Relaxed structures from a DFT study of Si on Al's site at the As core of the 30° Shockley partial in AlAs (F-43m)

They can include metastable forms and reference structures, such as a clean host or a free molecule. Learned potentials proposed many of the starting structures, and made any amorphous part.

The defect in the dipole's cell (Al287As288Si, charge -2, net moment 1 μB), relaxed in r2SCAN:
576
Lattice="21.4726 -19.6914 0.9582 20.3661 19.6914 -0.876 0 0 16.0645" pbc="T T T"
As 12.518 9.411 -0.382
Al 14.853 10.224 -0.258
Al 28.781 10.254 -0.315
As 17.221 6.138 -0.212
As 24.195 6.137 -0.18
Al 19.544 6.952 -0.178
Al 26.505 6.957 -0.235
As 19.524 9.411 -0.19
As 26.476 9.415 -0.235
Al 21.846 10.233 -0.183
As 14.881 12.689 -0.231
Al 17.214 13.507 -0.154
Al 24.175 13.52 -0.174
As 21.856 12.692 -0.146
As 17.277 15.967 -0.062
As 24.232 15.975 -0.109
Al 19.611 16.804 -0.035
As 12.868 -0.425 0.072
Al 12.977 -2.867 0.225
Al 26.909 -2.866 0.217
Al 10.72 -6.205 0.419
As 10.686 -3.751 0.388
As 31.694 -3.602 0.366
Al 31.674 -6.088 0.469
As 8.409 -6.995 0.601
Al 6.181 -2.849 0.755
Al 34.049 -2.823 0.825
As 6.223 -0.408 0.96
Al 3.963 0.425 0.956
As 41.244 -0.425 1.084
Al 38.958 0.411 1.138
As 34.208 -0.378 1.226
As 4.249 2.878 1.214
Al 6.634 3.63 1.302
As 6.668 6.112 1.381
Al 34.546 3.75 1.477
As 34.589 6.199 1.513
Al 9.01 6.916 1.546
As 32.237 3.021 1.632
Al 11.35 10.257 1.603
As 11.438 2.805 1.674
As 13.71 6.131 1.703
Al 29.959 7.018 1.654
As 29.944 9.463 1.674
Al 13.749 3.662 1.78
Al 27.726 3.687 1.823
As 20.714 6.134 1.836
As 27.668 6.148 1.766
Al 16.038 6.948 1.783
Al 23.029 6.952 1.828
As 16.029 9.412 1.762
As 23.001 9.409 1.821
Al 18.357 10.229 1.817
Al 25.316 10.23 1.783
As 25.311 12.682 1.82
As 9.456 -0.54 1.878
As 30.081 -0.432 1.913
As 18.462 2.861 1.879
As 25.424 2.86 1.887
Al 20.776 3.675 1.894
As 18.376 12.69 1.854
Al 20.702 13.515 1.872
Al 23.091 16.814 1.931
As 16.3 -0.414 2.042
As 23.26 -0.423 2.029
Al 18.599 0.405 2.021
Al 25.564 0.402 1.997
As 20.762 15.973 1.956
Al 11.641 0.355 2.062
As 18.753 -16.816 2.211
Al 21.073 -15.988 2.177
As 21.145 -13.526 2.249
Al 21.142 -6.149 2.243
As 21.082 -3.692 2.17
Al 16.411 -2.868 2.175
Al 23.398 -2.878 2.175
Al 16.531 -12.688 2.305
Al 23.472 -12.709 2.262
As 16.536 -10.233 2.326
As 23.495 -10.247 2.282
Al 18.85 -9.42 2.281
Al 25.827 -9.441 2.328
As 18.827 -6.963 2.258
As 25.817 -6.977 2.293
Al 14.177 -6.148 2.32
As 14.107 -3.697 2.252
As 28.1 -3.694 2.265
Al 30.423 -2.834 2.302
Al 32.211 0.669 2.299
Al 11.892 -9.419 2.435
As 11.87 -6.966 2.438
Al 28.145 -6.154 2.362
Al 9.533 -2.847 2.444
As 30.501 -10.288 2.463
As 32.844 -6.951 2.509
Al 7.253 -6.182 2.632
Al 35.188 -6.163 2.725
As 7.269 -3.749 2.716
As 35.242 -3.701 2.815
Al 37.598 -2.889 2.913
As 2.836 -0.414 2.969
Al 0.55 0.416 3.032
Al 7.544 0.372 2.968
As 37.807 -0.433 3.125
Al 35.51 0.371 3.22
As 7.808 2.826 3.333
As 35.663 2.853 3.444
Al 33.431 7.017 3.531
Al 10.183 3.585 3.61
As 10.184 6.077 3.588
As 12.519 9.416 3.636
Al 31.145 3.83 3.672
As 31.105 6.263 3.659
Al 12.511 6.934 3.687
Al 28.784 10.256 3.701
As 14.958 2.857 3.82
As 28.891 2.861 3.82
As 17.22 6.135 3.805
As 24.196 6.136 3.834
Al 19.543 6.95 3.839
Al 26.506 6.963 3.779
As 19.523 9.409 3.826
As 26.477 9.418 3.78
Al 14.853 10.232 3.758
Al 21.843 10.231 3.834
As 14.876 12.699 3.787
Al 24.171 13.518 3.845
As 21.951 2.856 3.911
Al 17.277 3.675 3.871
Al 24.257 3.678 3.888
As 21.853 12.689 3.871
Al 17.212 13.511 3.865
As 24.213 15.975 3.925
As 19.786 -0.418 4.032
As 26.693 -0.424 4.037
Al 15.118 0.402 4.038
Al 22.086 0.4 4.021
Al 28.995 0.382 3.957
As 17.271 15.972 3.961
Al 19.607 16.806 3.98
As 12.83 -0.43 4.099
As 22.224 -16.812 4.175
Al 17.6 -15.995 4.233
Al 24.565 -15.991 4.186
As 17.591 -3.691 4.185
As 24.579 -3.701 4.205
Al 19.9 -2.873 4.161
Al 26.9 -2.872 4.24
As 17.672 -13.53 4.298
As 24.634 -13.526 4.269
Al 19.989 -12.708 4.264
Al 26.978 -12.731 4.336
As 27.004 -10.257 4.347
As 20.006 -10.245 4.286
Al 15.373 -9.416 4.339
Al 22.328 -9.43 4.286
As 15.347 -6.964 4.319
As 22.311 -6.97 4.26
Al 24.637 -6.16 4.287
Al 17.655 -6.145 4.261
Al 12.953 -2.877 4.272
As 13.062 -10.229 4.423
Al 29.339 -9.436 4.448
As 29.349 -6.955 4.394
As 31.708 -3.593 4.378
Al 10.709 -6.153 4.466
Al 31.679 -6.084 4.483
As 10.667 -3.709 4.454
As 8.407 -6.993 4.617
Al 6.166 -2.877 4.76
Al 34.086 -2.854 4.828
As 6.31 -0.422 4.94
Al 32.278 0.669 4.887
Al 4.03 0.419 4.978
As 41.216 -0.421 5.104
Al 38.921 0.41 5.17
As 4.254 2.879 5.233
As 34.411 -0.445 5.262
Al 6.62 3.668 5.32
As 6.664 6.139 5.4
Al 34.567 3.759 5.471
As 34.594 6.207 5.518
Al 9.011 6.924 5.566
Al 11.35 10.261 5.62
As 11.416 2.803 5.682
As 32.279 3 5.651
As 13.704 6.124 5.72
Al 29.953 7.024 5.685
As 29.941 9.464 5.697
Al 13.742 3.654 5.795
Al 27.716 3.688 5.812
As 27.663 6.149 5.78
Al 16.034 6.945 5.799
Al 23.031 6.95 5.843
As 16.026 9.409 5.776
As 23 9.407 5.837
Al 18.354 10.226 5.832
Al 25.315 10.226 5.8
As 25.307 12.677 5.839
As 18.469 2.862 5.896
As 25.416 2.859 5.9
Al 20.782 3.676 5.911
As 20.716 6.134 5.852
As 18.374 12.686 5.869
Al 20.699 13.512 5.888
As 16.333 -0.418 6.04
As 23.237 -0.427 6.049
As 30.275 -0.366 5.957
Al 18.622 0.406 6.027
Al 25.531 0.401 6.024
As 20.751 15.971 5.974
Al 23.074 16.814 5.954
Al 11.641 0.368 6.098
As 18.745 -16.817 6.227
Al 21.069 -15.989 6.192
As 21.073 -3.694 6.184
Al 16.428 -2.872 6.191
Al 23.39 -2.881 6.191
As 21.144 -13.526 6.265
Al 16.535 -12.683 6.318
Al 23.473 -12.708 6.277
As 16.534 -10.229 6.339
As 23.498 -10.244 6.298
Al 18.848 -9.418 6.296
Al 25.831 -9.436 6.345
As 18.822 -6.962 6.272
As 25.826 -6.969 6.309
Al 14.182 -6.157 6.334
Al 21.138 -6.15 6.258
As 14.135 -3.708 6.267
As 28.126 -3.672 6.278
Al 30.453 -2.798 6.314
Al 11.898 -9.44 6.445
As 11.884 -7.001 6.44
Al 28.156 -6.139 6.377
As 30.502 -10.283 6.481
As 32.842 -6.948 6.526
Al 7.25 -6.188 6.647
Al 9.565 -2.959 6.557
As 7.257 -3.753 6.739
Al 35.185 -6.16 6.751
As 35.232 -3.698 6.855
Al 37.586 -2.88 6.938
As 9.593 -0.585 6.917
As 2.844 -0.414 6.964
Al 0.559 0.418 7.029
Al 7.422 0.395 7.008
As 37.758 -0.42 7.173
Al 35.461 0.435 7.301
As 7.788 2.838 7.34
As 35.661 2.895 7.469
Al 33.432 7 7.547
Al 10.177 3.574 7.633
As 10.18 6.07 7.606
Al 31.122 3.761 7.663
As 31.115 6.21 7.664
Al 12.508 6.932 7.704
As 12.517 9.413 7.652
Al 28.777 10.253 7.718
As 14.966 2.853 7.832
As 28.855 2.883 7.826
As 17.222 6.138 7.82
Al 26.504 6.953 7.798
As 19.522 9.41 7.843
As 26.474 9.408 7.797
Al 14.853 10.225 7.775
Al 21.842 10.23 7.849
As 14.881 12.69 7.802
Al 29.026 0.432 7.909
As 21.954 2.856 7.93
Al 17.28 3.678 7.884
Al 24.262 3.677 7.906
As 24.193 6.134 7.852
Al 19.544 6.951 7.854
As 21.849 12.688 7.889
Al 17.215 13.508 7.88
Al 24.166 13.517 7.859
As 24.202 15.972 7.944
As 26.726 -0.415 8.025
Al 15.188 0.398 8.043
Al 22.082 0.399 8.046
As 17.278 15.967 7.972
Al 19.612 16.804 8
As 12.929 -0.442 8.083
As 19.783 -0.419 8.055
As 22.223 -16.811 8.189
Al 24.563 -15.99 8.204
As 17.593 -3.693 8.21
As 24.585 -3.696 8.217
Al 19.9 -2.874 8.182
Al 26.908 -2.866 8.248
Al 17.607 -15.987 8.254
As 17.673 -13.523 8.315
As 24.633 -13.526 8.284
Al 19.99 -12.705 8.28
As 20.008 -10.242 8.301
Al 22.33 -9.428 8.302
As 15.346 -6.97 8.339
As 22.314 -6.967 8.274
Al 24.64 -6.157 8.301
Al 17.655 -6.148 8.28
Al 12.978 -2.895 8.281
Al 26.975 -12.729 8.362
As 27.002 -10.257 8.368
As 13.059 -10.243 8.443
Al 15.37 -9.423 8.357
As 29.346 -6.956 8.412
As 31.695 -3.6 8.398
Al 29.337 -9.437 8.467
Al 10.743 -6.247 8.485
Al 31.675 -6.087 8.502
As 10.738 -3.84 8.51
As 8.41 -7.001 8.631
Al 6.146 -2.862 8.769
Al 34.05 -2.822 8.857
As 6.22 -0.408 8.989
Al 3.962 0.422 9.012
As 41.246 -0.424 9.108
Al 38.959 0.411 9.166
As 34.208 -0.377 9.257
As 4.24 2.879 9.255
Al 6.616 3.648 9.348
As 6.663 6.124 9.424
Al 34.546 3.75 9.507
As 34.588 6.199 9.541
Al 9.009 6.916 9.585
Al 11.349 10.257 9.637
As 11.435 2.799 9.696
As 32.237 3.021 9.663
As 13.709 6.128 9.734
Al 29.959 7.009 9.685
As 29.945 9.451 9.703
Al 13.752 3.658 9.806
As 27.667 6.143 9.799
Al 16.037 6.947 9.815
As 16.027 9.411 9.795
Al 18.355 10.228 9.85
Al 25.315 10.227 9.813
As 30.08 -0.432 9.945
As 18.467 2.861 9.912
As 25.423 2.858 9.92
Al 20.78 3.677 9.926
Al 27.726 3.683 9.856
As 20.715 6.135 9.869
Al 23.03 6.951 9.86
As 23.001 9.408 9.853
As 18.373 12.689 9.889
As 25.31 12.679 9.85
Al 20.698 13.513 9.908
As 9.522 -0.594 10.017
Al 25.563 0.401 10.03
As 20.754 15.971 9.999
Al 23.08 16.812 9.98
As 16.341 -0.421 10.073
As 23.26 -0.424 10.063
Al 11.716 0.355 10.056
Al 18.627 0.406 10.053
As 18.753 -16.816 10.242
Al 21.073 -15.988 10.21
As 21.083 -3.693 10.2
Al 16.43 -2.875 10.217
Al 23.399 -2.879 10.206
As 21.145 -13.525 10.281
Al 16.531 -12.689 10.336
Al 23.472 -12.709 10.294
As 23.495 -10.246 10.314
Al 18.849 -9.42 10.312
As 18.826 -6.964 10.288
As 25.816 -6.978 10.327
Al 21.142 -6.15 10.274
As 14.132 -3.713 10.299
As 28.099 -3.694 10.297
Al 30.423 -2.834 10.334
Al 32.21 0.668 10.331
As 16.535 -10.234 10.356
Al 25.827 -9.442 10.365
Al 14.19 -6.163 10.357
Al 28.144 -6.154 10.395
As 30.5 -10.288 10.498
Al 11.904 -9.459 10.477
As 11.897 -7.021 10.487
As 32.843 -6.951 10.542
Al 9.558 -2.942 10.495
Al 7.251 -6.184 10.653
As 7.26 -3.747 10.738
Al 35.187 -6.163 10.758
As 35.241 -3.701 10.847
Al 37.596 -2.888 10.946
As 2.812 -0.417 11.005
Al 7.523 0.342 11.018
Al 0.534 0.418 11.063
As 37.806 -0.433 11.154
Al 35.509 0.371 11.25
As 7.813 2.802 11.356
As 35.662 2.854 11.476
Al 10.187 3.562 11.648
As 10.185 6.06 11.621
Al 33.436 7.002 11.569
Al 31.145 3.826 11.705
As 31.106 6.259 11.692
Al 12.509 6.927 11.72
As 12.517 9.41 11.668
Al 28.784 10.238 11.729
As 14.961 2.853 11.848
As 17.221 6.136 11.837
Al 26.505 6.959 11.812
As 26.475 9.414 11.811
Al 14.85 10.228 11.791
As 14.874 12.696 11.82
As 21.952 2.857 11.944
As 28.89 2.859 11.853
Al 17.279 3.676 11.902
Al 24.257 3.677 11.921
As 24.195 6.136 11.867
Al 19.544 6.951 11.871
As 19.525 9.411 11.859
Al 21.846 10.233 11.866
As 21.858 12.692 11.905
Al 17.208 13.51 11.899
Al 24.176 13.522 11.873
Al 28.995 0.381 11.99
As 17.264 15.97 11.996
As 24.236 15.978 11.966
Al 19.599 16.805 12.018
As 12.886 -0.437 12.104
As 19.792 -0.417 12.074
As 26.693 -0.424 12.071
Al 15.16 0.399 12.055
Al 22.091 0.401 12.058
As 22.219 -16.811 12.211
Al 24.56 -15.989 12.226
As 17.607 -3.694 12.226
As 24.579 -3.701 12.238
Al 19.911 -2.872 12.197
Al 17.599 -15.995 12.264
As 17.67 -13.53 12.33
As 24.631 -13.525 12.304
Al 19.987 -12.707 12.296
As 20.005 -10.245 12.318
Al 22.327 -9.43 12.318
As 22.311 -6.969 12.292
Al 24.636 -6.159 12.32
Al 17.664 -6.148 12.298
Al 12.98 -2.878 12.31
Al 26.9 -2.872 12.273
Al 26.978 -12.739 12.385
As 27.003 -10.263 12.386
Al 15.378 -9.423 12.376
As 15.357 -6.971 12.358
As 29.348 -6.956 12.427
As 31.707 -3.594 12.41
As 13.071 -10.248 12.468
Al 29.337 -9.438 12.484
Al 10.728 -6.24 12.508
Al 31.678 -6.085 12.516
As 10.687 -3.792 12.532
As 8.409 -7.01 12.635
Al 6.181 -2.833 12.766
Al 34.085 -2.854 12.861
Al 32.279 0.668 12.919
As 6.265 -0.393 13.013
Al 3.993 0.422 13.014
As 41.205 -0.421 13.137
Al 38.913 0.411 13.202
As 34.413 -0.446 13.294
As 4.252 2.878 13.268
Al 6.638 3.616 13.367
As 6.67 6.102 13.44
Al 34.568 3.754 13.507
As 34.597 6.202 13.558
Al 9.011 6.911 13.598
As 11.412 2.756 13.721
As 32.279 2.999 13.684
Al 29.954 7.02 13.718
As 29.943 9.461 13.729
Al 11.348 10.256 13.652
Al 13.733 3.635 13.825
Al 27.717 3.688 13.845
As 13.7 6.11 13.75
As 27.663 6.148 13.813
Al 16.03 6.938 13.83
As 16.024 9.403 13.808
Al 25.326 10.239 13.83
As 9.472 -0.703 13.905
As 18.469 2.864 13.928
As 25.416 2.859 13.933
Al 20.783 3.679 13.943
As 20.719 6.138 13.885
Al 23.035 6.956 13.875
As 23.009 9.416 13.869
Al 18.353 10.223 13.864
As 18.374 12.684 13.901
As 25.328 12.699 13.866
Al 20.699 13.512 13.92
As 30.275 -0.366 13.989
As 20.754 15.97 14.005
Al 23.077 16.815 13.982
As 16.328 -0.416 14.084
As 23.238 -0.426 14.087
Al 11.663 0.298 14.099
Al 18.62 0.408 14.066
Al 25.532 0.401 14.059
Al 21.064 -15.988 14.226
As 21.079 -3.694 14.222
Al 16.442 -2.869 14.225
Al 23.394 -2.88 14.226
As 18.741 -16.817 14.26
As 21.142 -13.525 14.298
Al 23.47 -12.706 14.311
As 23.496 -10.243 14.33
Al 18.851 -9.42 14.331
As 18.827 -6.963 14.309
As 25.825 -6.969 14.342
Al 21.142 -6.15 14.293
As 14.149 -3.708 14.302
As 28.125 -3.672 14.31
Al 30.453 -2.798 14.347
Al 16.536 -12.686 14.353
As 16.538 -10.232 14.377
Al 25.83 -9.436 14.379
Al 14.194 -6.161 14.369
Al 28.155 -6.139 14.41
As 30.501 -10.293 14.513
Al 11.904 -9.46 14.489
As 11.901 -7.021 14.491
Si 9.582 -2.929 14.493
As 32.84 -6.952 14.558
Al 7.283 -6.193 14.668
As 7.336 -3.726 14.739
Al 35.182 -6.163 14.784
As 35.228 -3.7 14.888
Al 37.581 -2.881 14.972
As 2.817 -0.415 14.998
Al 7.587 0.285 15.104
Al 0.541 0.42 15.064
As 37.757 -0.421 15.209
Al 35.461 0.433 15.336
As 7.833 2.768 15.382
As 35.661 2.893 15.505
As 10.186 6.063 15.635
Al 33.433 6.999 15.586
Al 10.191 3.566 15.672
Al 31.122 3.762 15.696
As 31.115 6.211 15.699
Al 12.51 6.928 15.734
Al 29.028 0.433 15.941
As 14.959 2.857 15.865
As 28.856 2.884 15.859
Al 17.277 3.677 15.916
Al 24.262 3.679 15.939
As 21.953 2.857 15.963
As 19.776 -0.417 16.095
As 26.728 -0.415 16.058
Al 15.144 0.403 16.07
Al 22.077 0.4 16.082
As 22.221 -16.809 16.221
Al 24.563 -15.988 16.234
As 17.595 -3.691 16.246
Al 19.903 -2.872 16.217
Al 17.606 -15.988 16.288
As 17.673 -13.524 16.349
As 24.632 -13.525 16.316
Al 19.99 -12.705 16.314
As 20.009 -10.243 16.335
Al 22.33 -9.427 16.335
As 22.315 -6.967 16.308
Al 24.64 -6.155 16.334
Al 17.658 -6.146 16.315
As 24.586 -3.695 16.251
Al 26.979 -12.738 16.389
As 27.003 -10.263 16.398
Al 15.372 -9.422 16.392
As 15.349 -6.968 16.377
As 29.346 -6.958 16.443
As 13.062 -10.243 16.488
Al 29.336 -9.439 16.496
